Computed values

Crystal  Case  Functional  Remark  γ_surf (mean of both faces) [J/m2]  Energy with respect to the bulk monoclinic (P21/c) phase [meV per cation]
a free-standing (101) film of 7 cation layers cut from monoclinic (P21/c) HfO2  bare  one-shot HSE06 on r2SCAN+rVV10 orbitals and geometries  not checked against measurements  1.70  620.4